Simulation summary

| compound | functional | remark | adatom binding energy relative to the free atom (negative = bound) [eV] |
|---|---|---|---|
| isolated Ni(ads) on biaxially strained Cu(100) (ε = −3%, compressive) | r2SCAN+rVV10 | this method missed its lab check on metal adatoms | -3.387 |